Simulation summary

LDA predicts that a Ca5Pd2(001) slab in C2/c, no. 15 (3.8-Å-thick slab) has a D(E) averaged from about 0.2 eV below to about 0.2 eV above EF of 0.546 states/eV per atom.

r2SCAN+D3(BJ) predicts that the (110) surface of BaAsF in Cmcm (8.5 Å film) (remark: doubtful) has a D(E) averaged from about 0.2 eV below to about 0.2 eV above EF of 0.318 states/eV per atom.

PBEsol+D3(BJ) gives the (101) surface of Au5Ag4Ge in P4/mmm (11.4 Å film) a D(E) averaged from about 0.2 eV below to about 0.2 eV above EF of 0.328 states/eV per atom.

PBEsol gives the (010) surface of Nb2Co3Ag in Ama2 (8.3 Å film) a D(E) averaged from about 0.2 eV below to about 0.2 eV above EF of 1.264 states/eV per atom.

r2SCAN+D3(BJ)+SOC gives Au4In2SnSb in I4/mmm, no. 139 (remark: doubtful) a D(E) averaged from about 0.2 eV below to about 0.2 eV above EF of 0.320 states/eV per atom.

PBEsol predicts that a Sn4SbAs2(101) slab in I-42m, no. 121 (10.5-Å-thick slab) has a D(E) averaged from about 0.2 eV below to about 0.2 eV above EF of 0.524 states/eV per atom.

r2SCAN gives TaPt2 in Immm, no. 71 a D(E) averaged from about 0.2 eV below to about 0.2 eV above EF of 0.493 states/eV per atom and an average Fermi velocity of 6.415 10⁵ m/s.

SOGGA predicts that an AgInBi(100) slab in Immm, no. 71 (8.3-Å-thick slab) (remark: doubtful) has a D(E) averaged from about 0.2 eV below to about 0.2 eV above EF of 0.438 states/eV per atom.

PBEsol predicts that a thin film exposing the (010) face of TiPt2 (thickness of about 8 Å, with substitution of the outermost Pt by Ni) has a D(E) averaged from about 0.2 eV below to about 0.2 eV above EF of 1.204 states/eV per atom, a spin polarization near EF of 8.89 % and a maximum local spin moment of 0.543 Bohr magnetons.

PBEsol gives the (001) surface of Au6Cu5In in P2/m (19.9 Å film) a D(E) averaged from about 0.2 eV below to about 0.2 eV above EF of 0.324 states/eV per atom.

PBEsol gives an Y3RhPd2In2Sn(010) slab in Amm2, no. 38 (6.6-Å-thick slab) a D(E) averaged from about 0.2 eV below to about 0.2 eV above EF of 0.933 states/eV per atom.

r2SCAN gives a Pd2B(110) slab in Pnnm, no. 58 (6.9-Å-thick slab) a D(E) averaged from about 0.2 eV below to about 0.2 eV above EF of 0.316 states/eV per atom.

rev-vdW-DF2 predicts that AgAuCuSn in P3m1, no. 156 has a D(E) averaged from about 0.2 eV below to about 0.2 eV above EF of 0.379 states/eV per atom and an average Fermi velocity of 9.285 10⁵ m/s.

PBEsol gives an In2Ge(110) slab in Fm-3m, no. 225 (4.8-Å-thick slab) (remark: doubtful) a D(E) averaged from about 0.2 eV below to about 0.2 eV above EF of 0.745 states/eV per atom.

HSE06 predicts that RhCu5 in Cmmm, no. 65 has a D(E) averaged from about 0.2 eV below to about 0.2 eV above EF of 0.280 states/eV per atom.

r2SCAN+D3(BJ) predicts that ZrNbSe4 in P2/m, no. 10 has a D(E) averaged from about 0.2 eV below to about 0.2 eV above EF of 0.428 states/eV per atom.

PBEsol predicts that the (110) surface of Y4Sc3 in I4/mmm (12.1 Å film) has a D(E) averaged from about 0.2 eV below to about 0.2 eV above EF of 2.146 states/eV per atom.

vdW-DF gives the (001) surface of Mg4LaIr2 in P42/mnm (10.0 Å film) a D(E) averaged from about 0.2 eV below to about 0.2 eV above EF of 0.436 states/eV per atom.

r2SCAN+SOC predicts that IrPdSi2 in Pmc2_1, no. 26 has a D(E) averaged from about 0.2 eV below to about 0.2 eV above EF of 0.190 states/eV per atom.

HSE06 gives Nb8Pd in Fmmm a D(E) averaged from about 0.2 eV below to about 0.2 eV above EF of 0.783 states/eV per atom.

rSCAN predicts that a ZrAu(101) slab in P4/mmm, no. 123 (9.8-Å-thick slab) has a D(E) averaged from about 0.2 eV below to about 0.2 eV above EF of 1.167 states/eV per atom.

PBEsol predicts that a LaPb(001) slab in I4_1/amd, no. 141 (22.1-Å-thick slab) has a D(E) averaged from about 0.2 eV below to about 0.2 eV above EF of 0.643 states/eV per atom.

PBEsol gives a thin film exposing the (0001) face of Au2In3 (~13 Å thick) a D(E) averaged from about 0.2 eV below to about 0.2 eV above EF of 0.386 states/eV per atom.

BEEF-vdW predicts that the (110) surface of Co3CuAl4 in P4/mmm (6.0 Å film) has a D(E) averaged from about 0.2 eV below to about 0.2 eV above EF of 0.752 states/eV per atom.

r2SCAN gives a Sc2AuGa3(11-20) slab in P3m1, no. 156 (8.6-Å-thick slab) a D(E) averaged from about 0.2 eV below to about 0.2 eV above EF of 0.598 states/eV per atom.

r2SCAN gives ThPt2B2C in I4/mmm a D(E) averaged from about 0.2 eV below to about 0.2 eV above EF of 0.421 states/eV per atom.

HSE06 predicts that an ordered W0.8Mo0.2(100) slab in I4/m, no. 87 (3.5-Å-thick slab) has a D(E) averaged from about 0.2 eV below to about 0.2 eV above EF of 0.616 states/eV per atom.

r2SCAN+SOC gives the (100) surface of ZrPd2Au in I4/mmm (8.1 Å film) a D(E) averaged from about 0.2 eV below to about 0.2 eV above EF of 0.794 states/eV per atom.

PBEsol gives the (10-10) surface of Mg2YPd4Al in R-3m (5.2 Å film) a D(E) averaged from about 0.2 eV below to about 0.2 eV above EF of 0.450 states/eV per atom.

HISS+SOC predicts that a thin film exposing the (110) face of TaNiGa (thickness of about 12 Å, with substitution of the outermost Ga by In) has a D(E) averaged from about 0.2 eV below to about 0.2 eV above EF of 0.397 states/eV per atom.

PBEsol gives a MnFeNi2(110) slab in Pmmm, no. 47 (8.1-Å-thick slab) (remark: not the ground state) a D(E) averaged from about 0.2 eV below to about 0.2 eV above EF of 1.204 states/eV per atom, a spin polarization near EF of -14.87 % and a maximum local spin moment of 3.461 Bohr magnetons.

PBEsol predicts that ZrWCoSi2 in I-4m2, no. 119 has a D(E) averaged from about 0.2 eV below to about 0.2 eV above EF of 0.859 states/eV per atom, a spin polarization near EF of -31.36 %, a Voigt–Reuss–Hill shear modulus of 53.03 GPa, a Hill-averaged Young's modulus of 145.7 GPa, an elastic tensor component C11 of 230.4 GPa and an elastic tensor component C12 of 175.3 GPa.